Simulation summary

Calculations on a 2D form of Sn₃SSe₅ with PBE (remark: doubtful) yield an ionisation energy of 6.0 eV.